Simulation summary

GGA-PBE predicts that tetragonal InPt2Np2 [#127] has a largest site-resolved magnetic moment of 3.39 μ_B, a saturation magnetic polarisation Js of 0.00 T, a Fermi-level spin polarization magnitude of 0.0 % and an energy gain of the FM state over the most stable alternative spin configuration of -72 meV per magnetic atom. r²SCAN predicts that trigonal Al6Cr [#149] (remark: the magnetic order is undecided) has a largest site-resolved magnetic moment of 2.85 μ_B, a saturation magnetic polarisation Js of 0.01 T and a Fermi-level spin polarization magnitude of 7 %. r²SCAN+rVV10 predicts that monoclinic Ni2Cs3I7 [#8] has a largest site-resolved magnetic moment of 1.44 μ_B, a saturation magnetic polarisation Js of 0.00 T and an energy gain of the FM state over the most stable alternative spin configuration of -14 meV per magnetic atom. r²SCAN+U predicts that triclinic VCuF8 [#2] has a largest site-resolved magnetic moment of 1.03 μ_B and a saturation magnetic polarisation Js of 0.18 T. r²SCAN gives orthorhombic CuOHF [#19] a largest site-resolved magnetic moment of 0.70 μ_B, a saturation magnetic polarisation Js of 0.00 T and an energy gain of the FM state over the most stable alternative spin configuration of -19 meV per magnetic atom. r²SCAN gives rhombohedral RuMgLa2O6 [#148] a largest site-resolved magnetic moment of 1.15 μ_B, a saturation magnetic polarisation Js of 0.19 T and an energy gain of the FM state over the most stable alternative spin configuration of 6 meV per magnetic atom. r²SCAN+U gives rhombohedral Rb2Mn2O9Se2 [#160] a largest site-resolved magnetic moment of 2.60 μ_B, a saturation magnetic polarisation Js of 0.00 T and an energy gain of the FM state over the most stable alternative spin configuration of -62 meV per magnetic atom. r²SCAN+U gives monoclinic Co2Rb3O5 [#8] (remark: the magnetic order is undecided) a largest site-resolved magnetic moment of 2.87 μ_B, a saturation magnetic polarisation Js of 0.05 T and an energy gain of the FM state over the most stable alternative spin configuration of -276.3 meV per magnetic atom. GGA-PBE predicts that Rh2MnAl [Fm-3m] has a largest site-resolved magnetic moment of 3.57 μ_B, a saturation magnetic polarisation Js of 0.00 T, a Fermi-level spin polarization magnitude of 0.0 % and an energy gain of the FM state over the most stable alternative spin configuration of -9 meV per magnetic atom. GGA-PBE predicts that cubic HgCe3N [#221] has a largest site-resolved magnetic moment of 0.64 μ_B, a saturation magnetic polarisation Js of 0.24 T, a Fermi-level spin polarization magnitude of 39 % and an energy gain of the FM state over the most stable alternative spin configuration of 17 meV per magnetic atom. GGA-PBE gives La2CoSnO6 [P21/c] a largest site-resolved magnetic moment of 2.47 μ_B, a saturation magnetic polarisation Js of 0.00 T and an energy gain of the FM state over the most stable alternative spin configuration of -14 meV per magnetic atom. PBE+U predicts that NiO [Fm-3m] has a largest site-resolved magnetic moment of 1.69 μ_B, a saturation magnetic polarisation Js of 0.00 T and an energy gain of the FM state over the most stable alternative spin configuration of -84 meV per magnetic atom. Experiment gives NiO (Fm-3m) an ordered moment of 2 μB (for Ni, bulk). r²SCAN predicts that tetragonal ThMn2BaO6 [#123] has a largest site-resolved magnetic moment of 3.35 μ_B, a saturation magnetic polarisation Js of 0.77 T, a Fermi-level spin polarization magnitude of 100 % and an energy gain of the FM state over the most stable alternative spin configuration of 8 meV per magnetic atom. r²SCAN gives orthorhombic MoGdC2 [#62] a largest site-resolved magnetic moment of 6.91 μ_B, a saturation magnetic polarisation Js of 0.00 T, a Fermi-level spin polarization magnitude of 0.0 % and an energy gain of the FM state over the most stable alternative spin configuration of -4 meV per magnetic atom. r²SCAN gives Li2MnScO4 [P-1] a largest site-resolved magnetic moment of 3.28 μ_B, a saturation magnetic polarisation Js of 0.00 T and an energy gain of the FM state over the most stable alternative spin configuration of -11 meV per magnetic atom. r²SCAN predicts that GdNiSn [F-43m] has a largest site-resolved magnetic moment of 7.11 μ_B, a saturation magnetic polarisation Js of 1.37 T, a Fermi-level spin polarization magnitude of 79 % and an energy gain of the FM state over the most stable alternative spin configuration of 11 meV per magnetic atom.